DFT results

clean Co(0001) surface, reaction Hf(NMe2)4 → Hf(NMe2)3* + NMe2* (Hf(NMe2)4 = tetrakis(dimethylamido)hafnium) at a full inhibitor layer of acetic acid (bound by AcOH → C2H3O2* + ½ H2; 6.8 per nm²), less one molecule per cell,, 1.47 nm² supercell, gas pressure 10 Pa by transition-state theory on r²SCAN+rVV10 (remark: not checked against measurements; from a constrained structure, not a true saddle; the product can fall back, so it assumes a further step that takes 1 s; the top may be a constrained point on the way into the layer; with estimated vibrations) -> log10 of the site-normalized net reaction rate in s⁻¹ at 150 °C, with competing channels neglected -11.9, log10 of the site-normalized net reaction rate in s⁻¹ at 250 °C, with competing channels neglected -13.2, log10 of the site-normalized net reaction rate in s⁻¹ at 350 °C, with competing channels neglected -14.0
reaction Ti(CH3CH(CH3)O)4(NH3)* → Ti(CH3CH(CH3)O)3(NH3)* + CH3CH(CH3)O* on N/Ti-terminated TiN(100) by rev-vdW-DF2 -> stretched Ti-O bond length in the TS geometry (bond breaking) 3.65 Å, ν‡ (magnitude of the imaginary frequency, fixed slab) 49 cm^-1, transition-state net Bader charge of the adsorbate -0.88 e, ZPVE correction to the forward barrier height -0.07 eV
a-InGaZnO4 obtained at a quenching rate of 3 K ps⁻¹, O atom (bonded to 1 In, 2 Ga and 1 Zn; 3.81 Å from the defect) at an O vacancy holding one H (charge +1; as H on metal; the missing O was bonded to 2 Ga and 2 Zn; nearest metals Zn at 1.6 Å, Zn at 2.2 Å, Ga at 2.3 Å, Ga at 2.6 Å and Ga at 3.5 Å) by DFT (r2SCAN) (remark: not checked against measurements; a learned potential made the glass; without the cell's charged background, about 0.2 eV higher per unit of positive charge; with the core hole its sign may differ) -> initial-state O 1s core-level binding energy shift relative to the O average in the defect-free film 0.17 eV, O 1s binding energy shift in the initial-state approximation, relative to the same atom without the defect 0.04 eV
ZrSiO4 (zirconium orthosilicate) (space group I41/amd), pair made of a vacancy on the Zr sublattice and an interstitial H atom, most stable configuration of each charge state by hybrid DFT (HSE06) (remark: not checked against measurements) -> transition level ε(1-/3-) measured from the VBM 1.86 eV, linear pressure coefficient of ε(-1/-3) − E_VBM 14 meV/GPa, ∂(E_CBM − ε(-1/-3))/∂P 13 meV/GPa
gaseous SiH(NMe3), name: hydrido(trimethylamine)silicon by ωB97M-V//ωB97X-D3(BJ) (remark: not checked against measurements; a ground state's spin is unsure) -> adiabatic EA (anion relaxes to weakly associated fragments) 0.02 eV
the reaction BHOH* → BH* + OH* on W(110) by RPBE//rev-vdW-DF2 -> energy barrier for the surface reaction from the adsorbed initial state 1.19 eV
monoclinic Ga2O3 (β phase, C2/m) with a substitutional Zr density of 6.3×10²⁰/cm³ (1.67% of the Ga lattice sites), neutral impurity under periodic boundary conditions, site surrounded by 6 O, cell held at the undoped r2SCAN lattice, without spin-orbit coupling by DFT (r2SCAN) (remark: not checked against measurements) -> number of free electrons per dopant atom 1
amorphous 4:1:1 indium-gallium-zinc oxide, O atom (bonded to 1 In, 1 Ga and 1 Zn; 3.00 Å from the defect) at interstitial H (charge -1; as H on metal; nearest metals Zn at 1.7 Å, Ga at 1.7 Å, Zn at 2.3 Å, Zn at 2.7 Å and Ga at 3.1 Å) by LAK on r²SCAN geometries (remark: such values missed their lab check; a learned potential made the glass; usually not the lowest form at this charge) -> ¹⁷O C_Q 4.64 MHz
Ru (ruthenium metal) (space group P63/mmc), free-standing (10-10) slab, 0.7 nm thick,, thickness 6 atomic layers, two Ru-terminated surfaces, each cut 0.78 Å above the underlying layer, T = 300 K, I ∥ [1-210] by PBEsol on rescaled r²SCAN geometries (remark: not checked against measurements; functionals differ widely on its moments) -> G_ball/W 17.0 G₀/nm, ballistic conductance per unit area 1.88 ×10¹⁵ S/m², conductance per unit cross section relative to bulk in the ballistic limit 1.28, fraction of bulk conductivity at the same constant scattering time 0.829
SiMe3(NEt2) adsorbed on hydroxylated monoclinic HfO2(-111), with 2.3 terminal OH and 2.3 bridging OH per nm², coverage 0.76 per nm², intact by RPBE-D3//r²SCAN+rVV10 (remark: not checked against measurements) -> E_ads (negative for stable adsorption) -0.94 eV
clean Mo(110) surface, C atom (bonded to H and 2 O, and to Mo of the surface) of intact adsorbed HCOOH, coverage 0.89 × 10¹⁴ cm⁻² by RPBE ΔSCF on r²SCAN+rVV10 geometries (remark: not checked against measurements) -> C 1s CLS after adding the surface's pre-adsorption work function (ref. C bonded to H and 2 O in HCOOH gas) -4.84 eV
intact O2 molecule in the interstitial space of amorphous In–Ga–Zn oxide (In/Ga/Zn = 2/1/3), site bordering a void, molecular O2 with S = 1 for q = 0, O–Zn bond length 2.15 Å, other O without metal bonds by DFT (r2SCAN) (remark: a learned potential made the glass; not checked against measurements, and a related check on crystals missed; one site in one model; in a larger cell the conduction band may take its electrons) -> effective U of the defect 0.43 eV
free-standing (100) slab of polar orthorhombic (Pca21) ZrO2 with 8 cation layers, c-axis polarization, 2 H2O added to each side of the slab, in-plane cell area 26 Å² by HSE06 on r²SCAN+rVV10 geometries (remark: the same calculation in r2SCAN+rVV10 missed its lab check) -> specific surface energy (mean of both faces, relative to the crystal and free H2O at 0 K) -0.01 J/m^2, energy of adsorption on the initially bare film, per H2O (negative when energetically favoured) -1.119 eV
reaction Ti(N(CH3)2)3(Cp)* + H* → Ti(N(CH3)2)2(Cp)* + HN(CH3)2* on Al-terminated γ-TiAl(110) by rev-vdW-DF2 (remark: this method missed its lab check; only an estimate, as no saddle converged) -> activation energy Ea (reference: reactants adsorbed separately) 1.24 eV
amorphous-phase Al2O3, reaction Al-O + HBr → Al-Br + H-O of one molecule with one Al-O bond, at one 1.72 Å bond picked for a low product, with the attacked Al bonded to 4 O, and the leaving O to 3 Al at angles of 127° and 148° to the bond, in the product by r²SCAN+rVV10 (remark: a learned potential made the glass; other bonds change too; the molecule falls apart with no barrier; the attacked bond doesn't fully break) -> QTAIM charge of the attacked Al center 2.49 e, Bader charge on the leaving O atom -1.51 e, QTAIM charge of the molecule's Br atom -0.80 e, atoms-in-molecules (AIM) net charge of the transferred hydrogen 0.64 e
gaseous NbCl4, 10 Pa in 100 Pa of N2 by unimolecular rate theory on ωB97M-V//PBE0-D3(BJ) (remark: this method missed its lab check on main-group rates) -> log10 of an upper bound on the total one-step unimolecular decomposition rate in s⁻¹ at 100 °C -38.2, log10 of an upper bound on the total one-step unimolecular decomposition rate in s⁻¹ at 200 °C -26.7, log10 of an upper bound on the total one-step unimolecular decomposition rate in s⁻¹ at 300 °C -19.4, log10 of an upper bound on the total one-step unimolecular decomposition rate in s⁻¹ at 400 °C -14.4